Computed values

TiV2O4 (C2/m), temperature: 300 by Boltzmann equation in PET-OMat, on a structure that the potential relaxed and DFT didn't (remark: without scattering by spins) => average lattice thermal conductivity at 300 K from the Boltzmann transport equation with a machine-learned potential 8.44 W/(m·K), maximum directional lattice thermal conductivity κ_lat at T = 300 K (BTE with MLIP force constants) 9.85 W/(m·K), lowest directional lattice thermal conductivity at 300 K from the Boltzmann transport equation with a machine-learning interatomic potential 5.63 W/(m·K), anisotropy factor κ_lat(max)/κ_lat(min) at T = 300 K from the BTE with MLIP force constants 1.75, average isotopically pure lattice thermal conductivity at 300 K (BTE, machine-learning potential) 8.46 W/(m·K), MLIP lattice thermal conductivity in the a direction at 300 K from the phonon BTE 6.69 W/(m·K)
LuYO2S (P3m1), temperature: 300 by Boltzmann equation in PET-MAD, on a structure that the potential relaxed and DFT didn't => average lattice thermal conductivity at 300 K from the Boltzmann transport equation with a machine-learned potential 12.29 W/(m·K), maximum directional lattice thermal conductivity κ_lat at T = 300 K (BTE with MLIP force constants) 13.81 W/(m·K), lowest directional lattice thermal conductivity at 300 K from the Boltzmann transport equation with a machine-learning interatomic potential 9.23 W/(m·K), anisotropy factor κ_lat(max)/κ_lat(min) at T = 300 K from the BTE with MLIP force constants 1.50, average isotopically pure lattice thermal conductivity at 300 K (BTE, machine-learning potential) 12.32 W/(m·K), average phonon linewidth-to-frequency ratio at 300 K from the Boltzmann transport equation with a machine-learned interatomic potential 1.16 %
CdSnP2 (cadmium tin diphosphide) (I-42d), temperature: 300 by Boltzmann equation in PET-MAD, on a structure that the potential relaxed and DFT didn't => average lattice thermal conductivity at 300 K from the Boltzmann transport equation with a machine-learned potential 17.62 W/(m·K), maximum directional lattice thermal conductivity κ_lat at T = 300 K (BTE with MLIP force constants) 17.79 W/(m·K), lowest directional lattice thermal conductivity at 300 K from the Boltzmann transport equation with a machine-learning interatomic potential 17.53 W/(m·K), anisotropy factor κ_lat(max)/κ_lat(min) at T = 300 K from the BTE with MLIP force constants 1.01, average isotopically pure lattice thermal conductivity at 300 K (BTE, machine-learning potential) 18.49 W/(m·K), average phonon linewidth-to-frequency ratio at 300 K from the Boltzmann transport equation with a machine-learned interatomic potential 0.50 %; vs lab value: thermal conductivity = 14 W/(m K) (chalcopyrite, 300 K)
In2GaP3 (I-4m2), temperature: 300 by Boltzmann equation in PET-MAD, on a structure that the potential relaxed and DFT didn't => average lattice thermal conductivity at 300 K from the Boltzmann transport equation with a machine-learned potential 39.41 W/(m·K), maximum directional lattice thermal conductivity κ_lat at T = 300 K (BTE with MLIP force constants) 42.96 W/(m·K), lowest directional lattice thermal conductivity at 300 K from the Boltzmann transport equation with a machine-learning interatomic potential 32.32 W/(m·K), anisotropy factor κ_lat(max)/κ_lat(min) at T = 300 K from the BTE with MLIP force constants 1.33, average isotopically pure lattice thermal conductivity at 300 K (BTE, machine-learning potential) 40.13 W/(m·K), average phonon linewidth-to-frequency ratio at 300 K from the Boltzmann transport equation with a machine-learned interatomic potential 0.33 %
InSiS3 (P-31m), temperature: 300 by Boltzmann equation in PET-MAD, on a structure that the potential relaxed and DFT didn't => average lattice thermal conductivity at 300 K from the Boltzmann transport equation with a machine-learned potential 5.07 W/(m·K), maximum directional lattice thermal conductivity κ_lat at T = 300 K (BTE with MLIP force constants) 6.74 W/(m·K), lowest directional lattice thermal conductivity at 300 K from the Boltzmann transport equation with a machine-learning interatomic potential 1.74 W/(m·K), anisotropy factor κ_lat(max)/κ_lat(min) at T = 300 K from the BTE with MLIP force constants 3.88, average isotopically pure lattice thermal conductivity at 300 K (BTE, machine-learning potential) 5.10 W/(m·K), average phonon linewidth-to-frequency ratio at 300 K from the Boltzmann transport equation with a machine-learned interatomic potential 2.01 %
Y4Al2O9 (yttrium aluminium monoclinic) (P21/c), temperature: 300 by Boltzmann equation in PET-MAD, on a structure that the potential relaxed and DFT didn't => average lattice thermal conductivity at 300 K from the Boltzmann transport equation with a machine-learned potential 3.39 W/(m·K), maximum directional lattice thermal conductivity κ_lat at T = 300 K (BTE with MLIP force constants) 4.12 W/(m·K), lowest directional lattice thermal conductivity at 300 K from the Boltzmann transport equation with a machine-learning interatomic potential 2.78 W/(m·K), anisotropy factor κ_lat(max)/κ_lat(min) at T = 300 K from the BTE with MLIP force constants 1.48, average isotopically pure lattice thermal conductivity at 300 K (BTE, machine-learning potential) 3.39 W/(m·K), average phonon linewidth-to-frequency ratio at 300 K from the Boltzmann transport equation with a machine-learned interatomic potential 2.54 %
CuGa2AsTe2 (I-4m2), temperature: 300 by Boltzmann equation in PET-MAD, on a structure that the potential relaxed and DFT didn't => average lattice thermal conductivity at 300 K from the Boltzmann transport equation with a machine-learned potential 12.40 W/(m·K), maximum directional lattice thermal conductivity κ_lat at T = 300 K (BTE with MLIP force constants) 14.00 W/(m·K), lowest directional lattice thermal conductivity at 300 K from the Boltzmann transport equation with a machine-learning interatomic potential 9.21 W/(m·K), anisotropy factor κ_lat(max)/κ_lat(min) at T = 300 K from the BTE with MLIP force constants 1.52, average isotopically pure lattice thermal conductivity at 300 K (BTE, machine-learning potential) 12.73 W/(m·K), average phonon linewidth-to-frequency ratio at 300 K from the Boltzmann transport equation with a machine-learned interatomic potential 0.78 %
CaYO(BO3) (Pnma), temperature: 300 by Boltzmann equation in PET-MAD, on a structure that the potential relaxed and DFT didn't => average lattice thermal conductivity at 300 K from the Boltzmann transport equation with a machine-learned potential 4.24 W/(m·K), maximum directional lattice thermal conductivity κ_lat at T = 300 K (BTE with MLIP force constants) 6.63 W/(m·K), lowest directional lattice thermal conductivity at 300 K from the Boltzmann transport equation with a machine-learning interatomic potential 2.91 W/(m·K), anisotropy factor κ_lat(max)/κ_lat(min) at T = 300 K from the BTE with MLIP force constants 2.28, average isotopically pure lattice thermal conductivity at 300 K (BTE, machine-learning potential) 4.30 W/(m·K), average phonon linewidth-to-frequency ratio at 300 K from the Boltzmann transport equation with a machine-learned interatomic potential 2.02 %
β-VTeO4 (P21/c), temperature: 300 by Boltzmann equation in PET-OMat, on a structure that the potential relaxed and DFT didn't (remark: without scattering by spins) => average lattice thermal conductivity at 300 K from the Boltzmann transport equation with a machine-learned potential 2.47 W/(m·K), maximum directional lattice thermal conductivity κ_lat at T = 300 K (BTE with MLIP force constants) 3.72 W/(m·K), lowest directional lattice thermal conductivity at 300 K from the Boltzmann transport equation with a machine-learning interatomic potential 1.24 W/(m·K), anisotropy factor κ_lat(max)/κ_lat(min) at T = 300 K from the BTE with MLIP force constants 3.00, average isotopically pure lattice thermal conductivity at 300 K (BTE, machine-learning potential) 2.48 W/(m·K), MLIP lattice thermal conductivity in the a direction at 300 K from the phonon BTE 1.28 W/(m·K)
two-layer pseudowollastonite (monocalcium silicate), temperature: 300 by Boltzmann equation in PET-MAD, on a structure that the potential relaxed and DFT didn't => average lattice thermal conductivity at 300 K from the Boltzmann transport equation with a machine-learned potential 1.51 W/(m·K), maximum directional lattice thermal conductivity κ_lat at T = 300 K (BTE with MLIP force constants) 1.66 W/(m·K), lowest directional lattice thermal conductivity at 300 K from the Boltzmann transport equation with a machine-learning interatomic potential 1.40 W/(m·K), anisotropy factor κ_lat(max)/κ_lat(min) at T = 300 K from the BTE with MLIP force constants 1.18, average isotopically pure lattice thermal conductivity at 300 K (BTE, machine-learning potential) 1.52 W/(m·K), average phonon linewidth-to-frequency ratio at 300 K from the Boltzmann transport equation with a machine-learned interatomic potential 7.46 %; vs lab value: CaSiO3 (wollastonite, P-1): thermal conductivity = 4.04 W/(m K) (298 K)
Mg3Ga2S6 (R3), temperature: 300 by Boltzmann equation in PET-MAD, on a structure that the potential relaxed and DFT didn't => average lattice thermal conductivity at 300 K from the Boltzmann transport equation with a machine-learned potential 6.74 W/(m·K), maximum directional lattice thermal conductivity κ_lat at T = 300 K (BTE with MLIP force constants) 6.77 W/(m·K), lowest directional lattice thermal conductivity at 300 K from the Boltzmann transport equation with a machine-learning interatomic potential 6.72 W/(m·K), anisotropy factor κ_lat(max)/κ_lat(min) at T = 300 K from the BTE with MLIP force constants 1.01, average isotopically pure lattice thermal conductivity at 300 K (BTE, machine-learning potential) 6.81 W/(m·K), average phonon linewidth-to-frequency ratio at 300 K from the Boltzmann transport equation with a machine-learned interatomic potential 1.19 %
NiAs2O6 (P-31m), temperature: 300 by Boltzmann equation in PET-OMat, on a structure that the potential relaxed and DFT didn't => average lattice thermal conductivity at 300 K from the Boltzmann transport equation with a machine-learned potential 16.00 W/(m·K), maximum directional lattice thermal conductivity κ_lat at T = 300 K (BTE with MLIP force constants) 18.67 W/(m·K), lowest directional lattice thermal conductivity at 300 K from the Boltzmann transport equation with a machine-learning interatomic potential 10.67 W/(m·K), anisotropy factor κ_lat(max)/κ_lat(min) at T = 300 K from the BTE with MLIP force constants 1.75, average isotopically pure lattice thermal conductivity at 300 K (BTE, machine-learning potential) 16.14 W/(m·K), average phonon linewidth-to-frequency ratio at 300 K from the Boltzmann transport equation with a machine-learned interatomic potential 1.03 %
Pt2Te2Se (R-3m), temperature: 300 by Boltzmann equation in PET-OMAD, on a structure that the potential relaxed and DFT didn't (remark: without scattering by electrons; metallic, and in good metals electrons carry most of the heat; the lattice part leaves out scattering by electrons, so may be too high) => average lattice thermal conductivity at 300 K from the Boltzmann transport equation with a machine-learned potential 4.64 W/(m·K), average isotopically pure lattice thermal conductivity at 300 K (BTE, machine-learning potential) 4.72 W/(m·K)
NdNbO4 (C2/c), temperature: 300, grain: 20 by Boltzmann equation in PET-OMat, on a structure that the potential relaxed and DFT didn't => average lattice thermal conductivity at 300 K from the Boltzmann transport equation with a machine-learned potential 3.69 W/(m·K), maximum directional lattice thermal conductivity κ_lat at T = 300 K (BTE with MLIP force constants) 4.13 W/(m·K), lowest directional lattice thermal conductivity at 300 K from the Boltzmann transport equation with a machine-learning interatomic potential 2.81 W/(m·K), anisotropy factor κ_lat(max)/κ_lat(min) at T = 300 K from the BTE with MLIP force constants 1.47, average isotopically pure lattice thermal conductivity at 300 K (BTE, machine-learning potential) 3.70 W/(m·K), average phonon linewidth-to-frequency ratio at 300 K from the Boltzmann transport equation with a machine-learned interatomic potential 2.68 %
Zn2TaN3 (Cmc21), temperature: 300 by Boltzmann equation in PET-MAD, on a structure that the potential relaxed and DFT didn't => average lattice thermal conductivity at 300 K from the Boltzmann transport equation with a machine-learned potential 28.82 W/(m·K), maximum directional lattice thermal conductivity κ_lat at T = 300 K (BTE with MLIP force constants) 31.25 W/(m·K), lowest directional lattice thermal conductivity at 300 K from the Boltzmann transport equation with a machine-learning interatomic potential 25.98 W/(m·K), anisotropy factor κ_lat(max)/κ_lat(min) at T = 300 K from the BTE with MLIP force constants 1.20, average isotopically pure lattice thermal conductivity at 300 K (BTE, machine-learning potential) 30.41 W/(m·K), average phonon linewidth-to-frequency ratio at 300 K from the Boltzmann transport equation with a machine-learned interatomic potential 0.72 %
La6WO12 (R-3), temperature: 300 by Boltzmann equation in PET-MAD, on a structure that the potential relaxed and DFT didn't => average lattice thermal conductivity at 300 K from the Boltzmann transport equation with a machine-learned potential 2.75 W/(m·K), maximum directional lattice thermal conductivity κ_lat at T = 300 K (BTE with MLIP force constants) 3.12 W/(m·K), lowest directional lattice thermal conductivity at 300 K from the Boltzmann transport equation with a machine-learning interatomic potential 2.56 W/(m·K), anisotropy factor κ_lat(max)/κ_lat(min) at T = 300 K from the BTE with MLIP force constants 1.22, average isotopically pure lattice thermal conductivity at 300 K (BTE, machine-learning potential) 2.75 W/(m·K), average phonon linewidth-to-frequency ratio at 300 K from the Boltzmann transport equation with a machine-learned interatomic potential 3.50 %